Relaxed structures from a DFT study of the etch step *OH + *OH → *O + H2O(g) (H2O forming from OH and a neighbouring OH; once the site has reacted with 2 HF) on bare monoclinic HfO2(-111)

They can include metastable forms and reference structures, such as a clean host or a free molecule. Learned potentials proposed many of the starting structures, and made any amorphous part.

A slab (F2H2Hf36O72), relaxed in r2SCAN+rVV10 with the first 36 atoms held:
112
Lattice="11.8704 0 0 -4.9449 11.0328 0 0 0 22.5" pbc="T T F"
O 7.925 3.174 6
O 2.319 6.852 6
O -3.286 10.529 6
O 10.59 0.415 6.448
O 4.985 4.093 6.448
O -0.62 7.771 6.448
O 4.385 0.5 6.553
O -1.22 4.177 6.553
O 5.045 7.855 6.553
O 8.164 0.628 6.949
Hf 9.442 2.306 6.904
O 2.559 4.306 6.949
Hf 3.837 5.984 6.904
O -3.046 7.983 6.949
Hf -1.768 9.662 6.904
O 1.771 1.988 7.136
O 8.036 5.665 7.136
O 2.431 9.343 7.136
Hf 3.791 2.556 7.16
Hf -1.815 6.234 7.16
Hf 4.451 9.911 7.16
Hf 6.25 0.095 7.445
Hf 0.579 0.316 7.425
Hf 0.645 3.773 7.445
Hf 6.844 3.994 7.425
Hf 6.91 7.45 7.445
Hf 1.239 7.671 7.425
O 5.826 2.099 7.943
O 0.221 5.776 7.943
O 6.486 9.454 7.943
O -0.571 2.208 8.154
O 5.695 5.886 8.154
O 0.089 9.564 8.154
O 8.513 3.061 8.492
O 2.908 6.738 8.492
O -2.697 10.416 8.492
O 3.725 2.907 9.118
O -1.876 6.548 9.124
O 4.392 10.25 9.141
O 6.641 0.158 9.5
O 1.017 3.836 9.495
O 7.297 7.531 9.492
O 0.236 0.268 9.725
O 6.493 3.941 9.728
O 0.903 7.638 9.728
Hf 5.491 2.025 10.036
Hf -0.102 5.698 10.042
Hf 6.135 9.371 10.021
O 4.221 0.428 10.195
O 4.874 7.785 10.2
Hf -0.291 2.232 10.277
O -1.374 4.1 10.31
Hf 5.992 5.913 10.272
Hf 0.382 9.596 10.274
O 9.642 1.657 10.535
Hf 8.518 3.492 10.512
Hf 2.927 7.205 10.521
O -1.578 9.044 10.543
Hf -2.662 10.885 10.464
O 4.064 5.358 10.59
Hf 2.761 3.799 10.73
Hf -2.838 7.438 10.719
Hf 8.359 0.1 10.78
O 1.765 1.837 11.065
O 8.058 5.482 11.058
O 2.442 9.202 11.101
O 1.635 5.607 11.236
O 7.215 1.91 11.259
O -3.984 9.286 11.273
O 4.452 2.871 11.594
O -1.073 6.667 11.58
O 5.207 10.247 11.643
O -0.305 2.5 12.347
O 6.072 6.481 12.25
O 0.395 10.027 12.296
O -2.373 10.941 12.594
O 8.876 3.457 12.689
O 3.198 7.231 12.663
O 2.397 3.675 12.838
O -3.155 7.358 12.814
O 8.113 0.071 12.909
Hf 1.502 1.702 13.234
O 6.431 3.826 13.338
Hf 7.676 5.457 13.327
Hf -3.562 9.352 13.32
O -0.002 5.104 13.4
Hf 2.086 9.119 13.353
Hf 7.533 2.026 13.512
Hf 4.447 3.242 13.55
Hf 2.02 5.666 13.486
Hf -1.13 6.918 13.549
Hf 5.214 10.48 13.6
O 5.621 1.476 13.707
O 0.866 7.466 13.687
O 0.301 0.105 13.758
Hf -1.196 3.587 13.76
Hf 5.089 7.107 13.846
O 6.411 8.802 13.823
Hf -0.513 10.817 13.881
O 4.054 5.243 14.068
O -1.72 8.97 14.207
O 3.237 1.676 14.333
O -2.305 5.378 14.3
O 3.975 9.008 14.312
O 9.763 1.489 14.401
O 6.624 6.249 14.756
O 1.028 10 14.774
O 0.422 2.762 14.854
H 9.512 1.543 15.335
H 0.958 3.434 15.311
F 7.701 2.492 15.411
F 1.72 5.22 15.385

A slab (F2H2Hf36O72), relaxed in r2SCAN+rVV10 with the first 36 atoms held:
112
Lattice="11.8704 0 0 -4.9449 11.0328 0 0 0 22.5" pbc="T T F"
O 7.925 3.174 6
O 2.319 6.852 6
O -3.286 10.529 6
O 10.59 0.415 6.448
O 4.985 4.093 6.448
O -0.62 7.771 6.448
O 4.385 0.5 6.553
O -1.22 4.177 6.553
O 5.045 7.855 6.553
O 8.164 0.628 6.949
Hf 9.442 2.306 6.904
O 2.559 4.306 6.949
Hf 3.837 5.984 6.904
O -3.046 7.983 6.949
Hf -1.768 9.662 6.904
O 1.771 1.988 7.136
O 8.036 5.665 7.136
O 2.431 9.343 7.136
Hf 3.791 2.556 7.16
Hf -1.815 6.234 7.16
Hf 4.451 9.911 7.16
Hf 6.25 0.095 7.445
Hf 0.579 0.316 7.425
Hf 0.645 3.773 7.445
Hf 6.844 3.994 7.425
Hf 6.91 7.45 7.445
Hf 1.239 7.671 7.425
O 5.826 2.099 7.943
O 0.221 5.776 7.943
O 6.486 9.454 7.943
O -0.571 2.208 8.154
O 5.695 5.886 8.154
O 0.089 9.564 8.154
O 8.513 3.061 8.492
O 2.908 6.738 8.492
O -2.697 10.416 8.492
O 3.734 2.911 9.13
O -1.868 6.572 9.116
O 4.402 10.259 9.125
O 6.642 0.195 9.497
O 1.027 3.85 9.503
O 7.301 7.529 9.494
O 0.234 0.289 9.729
O 6.499 3.938 9.737
O 0.877 7.627 9.726
Hf 5.476 2.032 10.024
Hf -0.096 5.708 10.034
Hf 6.145 9.373 10.019
O 4.206 0.432 10.141
O -1.387 4.098 10.226
O 4.878 7.785 10.169
Hf -0.296 2.261 10.316
Hf 5.982 5.922 10.284
Hf 0.382 9.603 10.282
Hf 8.546 3.523 10.509
Hf 2.923 7.218 10.503
Hf -2.668 10.902 10.464
O 9.642 1.672 10.593
O 4.06 5.348 10.576
O -1.556 9.034 10.622
Hf 8.368 0.074 10.733
Hf -2.841 7.435 10.71
Hf 2.763 3.804 10.754
O 2.429 9.2 11.028
O 1.765 1.853 11.056
O 8.042 5.489 11.065
O 7.218 1.932 11.3
O 1.629 5.606 11.256
O -3.988 9.314 11.251
O 4.492 2.855 11.636
O -1.161 6.501 11.592
O 5.192 10.228 11.622
O 0.46 10.253 12.248
O 6.042 6.462 12.277
O -0.25 2.7 12.383
O 3.299 7.243 12.579
O -2.387 10.975 12.59
O 8.925 3.492 12.741
O 8.069 0.003 12.805
O -3.175 7.431 12.783
O 2.42 3.72 12.85
O 0.8 7.589 13.107
Hf 1.498 1.75 13.215
Hf 7.573 1.98 13.341
Hf 7.672 5.5 13.333
Hf 2.093 9.127 13.335
Hf -3.597 9.393 13.3
Hf 2.075 5.781 13.433
O 6.51 3.795 13.496
Hf -1.125 7.055 13.511
Hf 4.483 3.244 13.591
Hf 5.167 10.478 13.592
O 0.241 0.155 13.702
O 6.4 8.815 13.834
Hf -1.168 3.781 13.922
O 0.123 5.318 13.907
Hf 5.054 7.114 13.899
Hf -0.497 10.852 13.859
O 5.732 1.505 13.956
O 4.065 5.197 14.09
O -2.318 5.531 14.214
O -1.724 9.028 14.183
O 3.272 1.682 14.307
O 3.973 9.015 14.288
O 9.284 1.245 14.508
O 0.503 2.721 14.801
O 6.624 6.275 14.776
O 0.973 9.901 14.751
F 2.374 6.874 15.079
H 9.6 1.765 15.273
H 0.592 2.601 15.748
F 9.995 3.314 15.719

A slab (F2H2Hf36O72), relaxed in r2SCAN+rVV10 with the first 36 atoms held:
112
Lattice="11.8704 0 0 -4.9449 11.0328 0 0 0 22.5" pbc="T T F"
O 7.925 3.174 6
O 2.319 6.852 6
O -3.286 10.529 6
O 10.59 0.415 6.448
O 4.985 4.093 6.448
O -0.62 7.771 6.448
O 4.385 0.5 6.553
O -1.22 4.177 6.553
O 5.045 7.855 6.553
O 8.164 0.628 6.949
Hf 9.442 2.306 6.904
O 2.559 4.306 6.949
Hf 3.837 5.984 6.904
O -3.046 7.983 6.949
Hf -1.768 9.662 6.904
O 1.771 1.988 7.136
O 8.036 5.665 7.136
O 2.431 9.343 7.136
Hf 3.791 2.556 7.16
Hf -1.815 6.234 7.16
Hf 4.451 9.911 7.16
Hf 6.25 0.095 7.445
Hf 0.579 0.316 7.425
Hf 0.645 3.773 7.445
Hf 6.844 3.994 7.425
Hf 6.91 7.45 7.445
Hf 1.239 7.671 7.425
O 5.826 2.099 7.943
O 0.221 5.776 7.943
O 6.486 9.454 7.943
O -0.571 2.208 8.154
O 5.695 5.886 8.154
O 0.089 9.564 8.154
O 8.513 3.061 8.492
O 2.908 6.738 8.492
O -2.697 10.416 8.492
O 3.727 2.894 9.131
O -1.867 6.571 9.114
O 4.384 10.249 9.146
O 6.655 0.17 9.513
O 1.022 3.825 9.494
O 7.288 7.541 9.488
O 0.233 0.274 9.725
O 6.488 3.928 9.741
O 0.911 7.648 9.74
Hf 5.486 2.019 10.034
Hf -0.095 5.703 10.036
Hf 6.124 9.378 10.04
O 4.215 0.433 10.176
O 4.868 7.775 10.207
Hf -0.304 2.233 10.289
O -1.373 4.108 10.27
Hf 5.986 5.919 10.261
Hf 0.392 9.612 10.28
O 9.622 1.67 10.526
Hf 8.528 3.526 10.483
Hf 2.925 7.189 10.533
Hf -2.666 10.891 10.466
O 4.056 5.337 10.573
O -1.56 9.057 10.568
Hf 2.758 3.79 10.744
Hf -2.837 7.45 10.698
Hf 8.414 0.068 10.819
O 8.047 5.517 11.006
O 1.739 1.841 11.083
O 2.446 9.2 11.145
O 1.618 5.582 11.231
O 7.211 1.897 11.311
O -3.975 9.291 11.26
O 4.471 2.848 11.637
O -1.087 6.65 11.57
O 5.201 10.224 11.654
O 6.045 6.422 12.254
O 0.434 10.135 12.294
O -0.373 2.486 12.375
O 8.855 3.562 12.585
O 3.19 7.148 12.639
O -2.371 10.951 12.591
O -3.16 7.369 12.792
O 2.38 3.667 12.851
O 8.215 0.109 13.015
Hf 1.456 1.696 13.233
Hf 7.678 5.484 13.307
Hf -3.563 9.355 13.306
Hf 7.518 2.063 13.38
Hf 2.08 9.102 13.369
O 6.444 3.823 13.456
O -0.025 5.129 13.452
Hf 1.989 5.648 13.506
Hf -1.138 6.936 13.534
Hf 4.431 3.226 13.595
O 0.854 7.485 13.625
O 0.283 0.076 13.709
Hf 5.225 10.335 13.748
Hf -1.285 3.63 13.778
O 6.429 8.715 13.82
O 5.676 1.508 13.926
Hf 5.06 7.027 13.863
Hf -0.513 10.823 13.894
O 4.037 5.194 14.119
O -1.713 8.987 14.188
O 3.218 1.665 14.329
O -2.334 5.428 14.299
O 3.939 8.84 14.3
O 9.087 2.376 14.768
O 0.328 2.709 14.832
O 6.629 6.217 14.763
O 1.008 9.964 14.78
H 9.372 1.656 15.373
F 1.715 5.347 15.421
F 9.984 0.159 15.517
H 0.824 3.262 15.452

A slab (F2H2Hf36O72), relaxed in r2SCAN+rVV10 with the first 36 atoms held:
112
Lattice="11.8704 0 0 -4.9449 11.0328 0 0 0 22.5" pbc="T T F"
O 7.925 3.174 6
O 2.319 6.852 6
O -3.286 10.529 6
O 10.59 0.415 6.448
O 4.985 4.093 6.448
O -0.62 7.771 6.448
O 4.385 0.5 6.553
O -1.22 4.177 6.553
O 5.045 7.855 6.553
O 8.164 0.628 6.949
Hf 9.442 2.306 6.904
O 2.559 4.306 6.949
Hf 3.837 5.984 6.904
O -3.046 7.983 6.949
Hf -1.768 9.662 6.904
O 1.771 1.988 7.136
O 8.036 5.665 7.136
O 2.431 9.343 7.136
Hf 3.791 2.556 7.16
Hf -1.815 6.234 7.16
Hf 4.451 9.911 7.16
Hf 6.25 0.095 7.445
Hf 0.579 0.316 7.425
Hf 0.645 3.773 7.445
Hf 6.844 3.994 7.425
Hf 6.91 7.45 7.445
Hf 1.239 7.671 7.425
O 5.826 2.099 7.943
O 0.221 5.776 7.943
O 6.486 9.454 7.943
O -0.571 2.208 8.154
O 5.695 5.886 8.154
O 0.089 9.564 8.154
O 8.513 3.061 8.492
O 2.908 6.738 8.492
O -2.697 10.416 8.492
O 3.736 2.895 9.127
O -1.86 6.6 9.128
O 4.392 10.285 9.129
O 6.654 0.184 9.506
O 1.032 3.853 9.494
O 7.303 7.529 9.493
O 0.223 0.277 9.73
O 6.492 3.938 9.739
O 0.908 7.646 9.744
Hf 5.49 2.012 10.033
Hf -0.121 5.714 10.019
Hf 6.156 9.38 10.041
O 4.872 7.774 10.135
O 4.208 0.432 10.165
O -1.395 4.118 10.171
Hf -0.296 2.252 10.286
Hf 5.982 5.924 10.262
Hf 0.387 9.627 10.291
Hf 8.534 3.545 10.486
Hf 2.946 7.236 10.497
Hf -2.683 10.868 10.485
O 9.655 1.683 10.609
O 4.042 5.343 10.574
O -1.537 9.035 10.602
Hf 2.77 3.769 10.719
Hf 8.41 0.075 10.789
Hf -2.847 7.467 10.753
O 8.04 5.529 11.035
O 1.751 1.834 11.06
O 2.426 9.224 11.119
O 7.215 1.919 11.302
O 1.608 5.594 11.263
O -3.967 9.283 11.253
O 4.48 2.852 11.635
O -1.083 6.552 11.636
O 5.101 10.117 11.609
O -0.233 2.829 12.306
O 6.026 6.453 12.256
O 0.462 10.223 12.295
O 8.88 3.588 12.594
O 3.265 7.184 12.565
O -2.341 10.959 12.596
O 2.404 3.682 12.825
O -3.163 7.408 12.846
O 8.219 0.146 13.011
O 0.126 0.166 13.203
Hf 1.454 1.697 13.212
Hf 7.686 5.526 13.309
Hf 2.024 5.69 13.301
Hf 7.512 2.1 13.363
O 6.433 3.868 13.437
Hf 2.081 9.178 13.37
Hf -3.531 9.422 13.453
Hf 4.426 3.256 13.591
Hf -1.094 6.961 13.579
O 0.936 7.493 13.574
Hf 5.226 10.364 13.665
Hf -1.259 3.661 13.812
O 6.42 8.76 13.843
O 5.682 1.555 13.944
O 0.143 5.164 13.94
Hf 5.058 7.086 13.868
Hf -0.541 10.846 13.909
O -1.512 8.912 14.052
O 3.866 5.268 14.228
O 3.24 1.718 14.28
O -2.318 5.438 14.281
O 3.918 8.87 14.306
O 9.091 2.411 14.762
O 0.182 2.461 14.832
O 6.596 6.227 14.765
O 1.021 10.001 14.786
F -3.247 10.466 15.135
H 9.384 1.685 15.348
F 10.232 0.266 15.431
H -0.068 1.744 15.432

A slab (F2Hf36O71), relaxed in r2SCAN+rVV10 with the first 36 atoms held:
109
Lattice="11.8704 0 0 -4.9449 11.0328 0 0 0 22.5" pbc="T T F"
O 7.924 3.174 6
O 2.319 6.852 6
O -3.286 10.529 6
O 10.59 0.416 6.448
O 4.985 4.093 6.448
O -0.62 7.771 6.448
O 4.385 0.5 6.553
O -1.22 4.177 6.553
O 5.045 7.855 6.553
O 8.164 0.628 6.949
Hf 9.442 2.306 6.904
O 2.559 4.306 6.949
Hf 3.837 5.984 6.904
O -3.046 7.983 6.949
Hf -1.768 9.662 6.904
O 1.771 1.988 7.136
O 8.036 5.665 7.136
O 2.431 9.343 7.136
Hf 3.79 2.556 7.16
Hf -1.815 6.234 7.16
Hf 4.451 9.911 7.16
Hf 6.25 0.095 7.445
Hf 0.579 0.316 7.425
Hf 0.645 3.773 7.445
Hf 6.844 3.994 7.425
Hf 6.91 7.45 7.445
Hf 1.239 7.671 7.425
O 5.826 2.098 7.943
O 0.221 5.776 7.943
O 6.486 9.454 7.943
O -0.571 2.208 8.154
O 5.695 5.886 8.154
O 0.09 9.564 8.154
O 8.513 3.06 8.492
O 2.908 6.738 8.492
O -2.697 10.416 8.492
O 3.729 2.911 9.132
O -1.857 6.598 9.116
O 4.404 10.267 9.131
O 6.646 0.195 9.499
O 1.032 3.854 9.495
O 7.302 7.532 9.492
O 0.23 0.275 9.728
O 6.499 3.939 9.738
O 0.885 7.633 9.735
Hf 5.464 2.034 10.021
Hf -0.096 5.706 10.036
Hf 6.154 9.364 10.014
O 4.205 0.431 10.145
O -1.398 4.106 10.153
O 4.877 7.784 10.163
Hf -0.285 2.249 10.264
Hf 5.976 5.92 10.287
Hf 0.382 9.607 10.291
Hf 8.555 3.542 10.499
Hf 2.924 7.218 10.506
Hf -2.669 10.915 10.492
O 9.649 1.67 10.613
O 4.053 5.346 10.581
O -1.545 9.032 10.644
Hf 8.37 0.069 10.744
Hf -2.835 7.433 10.714
Hf 2.75 3.79 10.768
O 1.755 1.852 11.064
O 8.04 5.503 11.055
O 2.438 9.213 11.054
O 7.204 1.925 11.294
O 1.628 5.608 11.261
O -3.982 9.299 11.256
O 4.489 2.861 11.641
O -1.171 6.471 11.607
O 5.182 10.202 11.624
O -0.219 2.835 12.256
O 6.043 6.458 12.281
O 0.482 10.272 12.255
O 3.302 7.255 12.58
O -2.38 10.963 12.609
O 8.9 3.518 12.683
O -3.162 7.408 12.809
O 8.115 0.049 12.875
O 2.419 3.738 12.872
O 0.781 7.601 13.121
Hf 1.416 1.834 13.342
Hf 7.55 2.03 13.29
Hf 7.694 5.504 13.341
Hf -3.575 9.394 13.299
Hf 2.082 5.8 13.433
Hf 2.084 9.134 13.363
O 6.499 3.818 13.507
Hf -1.131 7.014 13.536
O 0.218 0.152 13.634
Hf 4.463 3.251 13.598
Hf 5.19 10.478 13.57
Hf -1.078 3.706 13.816
O 6.398 8.823 13.806
O 5.726 1.52 13.939
O 0.134 5.303 13.865
Hf 5.061 7.117 13.901
Hf -0.513 10.866 13.852
O 4.062 5.214 14.105
O -1.715 9.009 14.19
O 3.259 1.699 14.315
O -2.309 5.446 14.296
O 3.986 9.038 14.3
F 9.438 1.587 14.366
O 0.273 2.66 14.757
O 6.638 6.289 14.778
O 0.963 9.92 14.761
F 2.375 6.935 15.061

A slab (F2Hf36O71), relaxed in r2SCAN+rVV10 with the first 36 atoms held:
109
Lattice="11.8704 0 0 -4.9449 11.0328 0 0 0 22.5" pbc="T T F"
O 7.925 3.174 6
O 2.319 6.852 6
O -3.286 10.529 6
O 10.59 0.415 6.448
O 4.985 4.093 6.448
O -0.62 7.771 6.448
O 4.385 0.5 6.553
O -1.22 4.177 6.553
O 5.045 7.855 6.553
O 8.164 0.628 6.949
Hf 9.442 2.306 6.904
O 2.559 4.306 6.949
Hf 3.837 5.984 6.904
O -3.046 7.983 6.949
Hf -1.768 9.662 6.904
O 1.771 1.988 7.136
O 8.036 5.665 7.136
O 2.431 9.343 7.136
Hf 3.791 2.556 7.16
Hf -1.815 6.234 7.16
Hf 4.451 9.911 7.16
Hf 6.25 0.095 7.445
Hf 0.579 0.316 7.425
Hf 0.645 3.773 7.445
Hf 6.844 3.994 7.425
Hf 6.91 7.45 7.445
Hf 1.239 7.671 7.425
O 5.826 2.099 7.943
O 0.221 5.776 7.943
O 6.486 9.454 7.943
O -0.571 2.208 8.154
O 5.695 5.886 8.154
O 0.089 9.564 8.154
O 8.513 3.061 8.492
O 2.908 6.738 8.492
O -2.697 10.416 8.492
O 3.739 2.909 9.119
O -1.864 6.581 9.131
O 4.394 10.263 9.137
O 6.645 0.178 9.5
O 1.032 3.857 9.497
O 7.301 7.545 9.496
O 0.232 0.272 9.731
O 6.48 3.943 9.732
O 0.896 7.631 9.734
Hf 5.503 2.02 10.04
Hf -0.12 5.703 10.028
Hf 6.138 9.389 10.028
O 4.213 0.423 10.151
O -1.39 4.111 10.193
O 4.87 7.79 10.168
Hf -0.304 2.255 10.284
Hf 5.991 5.926 10.286
Hf 0.379 9.605 10.275
Hf 8.514 3.534 10.495
Hf 2.939 7.234 10.502
Hf -2.66 10.877 10.469
O 9.65 1.676 10.569
O 4.056 5.352 10.621
O -1.56 9.027 10.592
Hf 2.775 3.773 10.714
Hf -2.846 7.427 10.748
Hf 8.364 0.109 10.778
O 1.756 1.83 11.049
O 8.036 5.519 11.032
O 2.429 9.209 11.068
O 7.229 1.926 11.281
O 1.62 5.611 11.268
O -3.983 9.283 11.28
O 4.426 2.791 11.612
O -1.077 6.566 11.64
O 5.185 10.247 11.649
O -0.231 2.739 12.32
O 6.065 6.538 12.259
O 0.427 10.148 12.277
O 8.912 3.568 12.575
O 3.235 7.262 12.616
O -2.362 10.957 12.59
O 2.419 3.687 12.815
O -3.164 7.365 12.84
O 8.048 0.057 12.882
Hf 1.511 1.726 13.194
O 6.385 3.87 13.15
Hf 2.002 5.688 13.319
Hf 2.104 9.168 13.342
Hf -3.575 9.365 13.326
Hf 7.666 5.451 13.365
Hf 7.63 2.085 13.453
O 0.284 0.148 13.647
Hf 4.472 3.273 13.556
Hf -1.113 6.919 13.599
O 0.896 7.484 13.618
Hf 5.169 10.595 13.612
Hf -1.314 3.493 13.837
O 5.711 1.568 13.925
O 0.115 5.12 13.877
Hf 5.09 7.182 13.851
O 6.412 8.848 13.901
Hf -0.488 10.868 13.878
O 9.705 1.553 14.117
O 3.875 5.287 14.188
O -1.703 8.992 14.198
O 3.252 1.694 14.293
O -2.296 5.392 14.265
O 3.954 9.049 14.312
F 0.4 2.61 14.789
O 6.553 6.218 14.769
O 1.014 9.987 14.77
F 8.076 3.29 15.026

A slab (F2Hf36O71), relaxed in r2SCAN+rVV10 with the first 36 atoms held:
109
Lattice="11.8704 0 0 -4.9449 11.0328 0 0 0 22.5" pbc="T T F"
O 7.925 3.174 6
O 2.319 6.852 6
O -3.286 10.529 6
O 10.59 0.415 6.448
O 4.985 4.093 6.448
O -0.62 7.771 6.448
O 4.385 0.5 6.553
O -1.22 4.177 6.553
O 5.045 7.855 6.553
O 8.164 0.628 6.949
Hf 9.442 2.306 6.904
O 2.559 4.306 6.949
Hf 3.837 5.984 6.904
O -3.046 7.983 6.949
Hf -1.768 9.662 6.904
O 1.771 1.988 7.136
O 8.036 5.665 7.136
O 2.431 9.343 7.136
Hf 3.791 2.556 7.16
Hf -1.815 6.234 7.16
Hf 4.451 9.911 7.16
Hf 6.25 0.095 7.445
Hf 0.579 0.316 7.425
Hf 0.645 3.773 7.445
Hf 6.844 3.994 7.425
Hf 6.91 7.45 7.445
Hf 1.239 7.671 7.425
O 5.826 2.099 7.943
O 0.221 5.776 7.943
O 6.486 9.454 7.943
O -0.571 2.208 8.154
O 5.695 5.886 8.154
O 0.089 9.564 8.154
O 8.513 3.061 8.492
O 2.908 6.738 8.492
O -2.697 10.416 8.492
O 3.737 2.898 9.13
O -1.872 6.582 9.135
O 4.403 10.269 9.122
O 6.638 0.188 9.496
O 1.035 3.854 9.499
O 7.304 7.533 9.498
O 0.227 0.272 9.734
O 6.494 3.948 9.727
O 0.889 7.624 9.738
Hf 5.482 2.02 10.031
Hf -0.124 5.711 10.026
Hf 6.165 9.375 10.04
O 4.211 0.43 10.186
O -1.394 4.108 10.175
O 4.874 7.785 10.159
Hf -0.293 2.246 10.279
Hf 5.983 5.929 10.27
Hf 0.375 9.609 10.288
Hf 8.533 3.552 10.484
Hf 2.938 7.229 10.499
Hf -2.68 10.856 10.489
O 9.652 1.676 10.605
O 4.045 5.353 10.584
O -1.553 9.023 10.579
Hf 8.372 0.076 10.73
Hf 2.775 3.776 10.731
Hf -2.851 7.457 10.779
O 2.421 9.204 11.045
O 1.776 1.826 11.056
O 8.025 5.523 11.055
O 7.224 1.936 11.278
O 1.62 5.599 11.276
O -3.979 9.282 11.277
O 4.518 2.887 11.637
O -1.093 6.543 11.645
O 5.12 10.178 11.618
O -0.207 2.809 12.285
O 6.018 6.468 12.269
O 0.432 10.137 12.292
O 8.875 3.579 12.596
O 3.246 7.248 12.605
O -2.348 10.945 12.601
O 8.059 0.036 12.841
O 2.43 3.67 12.823
O -3.18 7.391 12.873
Hf 1.523 1.7 13.202
O 0.133 0.229 13.291
Hf 7.606 2.018 13.325
Hf 7.672 5.522 13.344
Hf 2.025 5.673 13.326
Hf 2.08 9.149 13.345
Hf -3.554 9.425 13.485
Hf 4.49 3.246 13.601
O 6.508 3.824 13.564
Hf -1.097 6.894 13.603
O 0.921 7.446 13.609
Hf 5.139 10.604 13.567
Hf -1.27 3.511 13.789
O 5.728 1.505 13.889
O 0.138 5.093 13.919
Hf 5.079 7.207 13.858
O 6.366 8.902 13.861
Hf -0.529 10.804 13.92
O -1.512 8.863 14.046
O 9.514 1.679 14.23
O 3.889 5.284 14.205
O 3.293 1.714 14.277
O -2.325 5.335 14.298
O 3.933 9.047 14.306
F 0.351 2.53 14.776
O 6.591 6.316 14.767
O 1.028 9.964 14.784
F -3.148 10.462 15.144

A slab (F2Hf36O71), relaxed in r2SCAN+rVV10 with the first 36 atoms held:
109
Lattice="11.8704 0 0 -4.9449 11.0328 0 0 0 22.5" pbc="T T F"
O 7.925 3.174 6
O 2.319 6.852 6
O -3.286 10.529 6
O 10.59 0.415 6.448
O 4.985 4.093 6.448
O -0.62 7.771 6.448
O 4.385 0.5 6.553
O -1.22 4.177 6.553
O 5.045 7.855 6.553
O 8.164 0.628 6.949
Hf 9.442 2.306 6.904
O 2.559 4.306 6.949
Hf 3.837 5.984 6.904
O -3.046 7.983 6.949
Hf -1.768 9.662 6.904
O 1.771 1.988 7.136
O 8.036 5.665 7.136
O 2.431 9.343 7.136
Hf 3.791 2.556 7.16
Hf -1.815 6.234 7.16
Hf 4.451 9.911 7.16
Hf 6.25 0.095 7.445
Hf 0.579 0.316 7.425
Hf 0.645 3.773 7.445
Hf 6.844 3.994 7.425
Hf 6.91 7.45 7.445
Hf 1.239 7.671 7.425
O 5.826 2.099 7.943
O 0.221 5.776 7.943
O 6.486 9.454 7.943
O -0.571 2.208 8.154
O 5.695 5.886 8.154
O 0.089 9.564 8.154
O 8.513 3.061 8.492
O 2.908 6.738 8.492
O -2.697 10.416 8.492
O 3.734 2.902 9.134
O -1.864 6.575 9.12
O 4.391 10.282 9.141
O 6.659 0.184 9.509
O 1.028 3.839 9.503
O 7.289 7.556 9.492
O 0.237 0.289 9.721
O 6.472 3.935 9.731
O 0.895 7.634 9.751
Hf 5.494 2.014 10.035
Hf -0.101 5.702 10.043
Hf 6.111 9.405 10.06
O 4.218 0.423 10.152
O -1.38 4.098 10.229
O 4.856 7.792 10.176
Hf -0.309 2.249 10.293
Hf 5.972 5.949 10.266
Hf 0.408 9.616 10.289
Hf -2.65 10.855 10.436
Hf 8.499 3.551 10.454
Hf 2.917 7.209 10.521
O 9.642 1.708 10.594
O 4.045 5.349 10.57
O -1.534 9.018 10.598
Hf 2.774 3.808 10.749
Hf -2.85 7.432 10.712
Hf 8.427 0.073 10.835
O 1.781 1.822 11.02
O 7.993 5.543 10.99
O 2.45 9.209 11.099
O 7.227 1.921 11.315
O 1.604 5.577 11.273
O -3.969 9.307 11.261
O 4.479 2.841 11.648
O -1.176 6.466 11.63
O 5.212 10.269 11.658
O 5.991 6.478 12.27
O 0.484 10.229 12.273
O -0.221 2.635 12.454
O 8.82 3.661 12.515
O 3.221 7.193 12.593
O -2.321 10.941 12.552
O -3.185 7.403 12.801
O 2.38 3.661 12.867
O 8.162 0.077 12.993
Hf 1.607 1.653 13.079
O 0.76 7.519 13.227
Hf 7.593 5.556 13.322
Hf 2.097 9.083 13.346
Hf -3.599 9.385 13.313
Hf 7.599 2.056 13.395
O 6.486 3.822 13.513
Hf 1.991 5.715 13.478
Hf 4.483 3.224 13.605
Hf -1.155 6.965 13.568
O 0.336 0.206 13.719
Hf -1.466 3.656 13.701
O 6.4 8.823 13.812
Hf 4.98 7.108 13.9
Hf 5.196 10.496 13.872
Hf -0.458 10.824 13.895
O 5.734 1.501 13.994
O 0.065 5.128 13.97
O 4.035 5.164 14.064
O -1.725 8.985 14.178
O 3.238 1.658 14.317
O -2.409 5.438 14.276
O 3.943 8.935 14.267
O 9.366 2.135 14.45
O 6.567 6.295 14.78
O 0.982 9.862 14.774
F 2.366 6.759 15.131
F 5.339 10.873 15.741
